1. Sr2Pa2O7 (Fd-3m): r²SCAN D_calc 6.81 g/cc, ΔE vs. competing phases 58 meV atom⁻¹, atomization energy per atom 6.95 eV per atom
2. cubic Zr3Na4O8 (P4132, No. 213): r²SCAN D_calc 4.08 g/cc, ΔE vs. competing phases 44 meV atom⁻¹, atomization energy per atom 5.89 eV per atom